RPBE at r²SCAN's lattice gives a vacancy–C defect pair (V_Si–C_Si) in zincblende SiGe [No. 216] (ordered alloy, charge state +1, Cs symmetry) (remark: the cell may be too small; may depend on the cell's size and k-points) a mean distance from C to 4 Ge neighbours (for the defect's C) of 2.099 Å.